We ran HSE06 on interstitial O atom in the vicinity of the a-Al2O3/a-In3GaZn2O8 interface (1.3 Å into the amorphous Al2O3 from interface 1, bonded to 2 O at charge +2, bonded to 3 Al at charge -2) (remark: one site in one model; includes a wider rearrangement of the stack; the defect moves or rebonds away from this site; not converged with the cell's size; its depth differs with its charge; this method missed its lab check) and found that its (0/-2) charge transition level above the a-In3GaZn2O8 VBM is 1.75 eV, its EC − Et (0/-2, a-In3GaZn2O8) is 0.51 eV, its (0/-2) charge transition level above the a-Al2O3 VBM is 1.64 eV and its EC − Et (0/-2, a-Al2O3) is 3.79 eV. We ran HISS on interstitial In atom in the vicinity of the a-HfO2/a-In3GaZn2O8 interface (1.0 Å into the amorphous HfO2 from interface 1, bonded to 4 O at charge +3, bonded to 1 In + 3 O at charge +1) (remark: one site in one model; includes a wider rearrangement of the stack; not converged with the cell's size; the same calculation in HSE06 missed its lab check) and found that its (+3/+1) charge transition level above the a-In3GaZn2O8 VBM is 2.28 eV.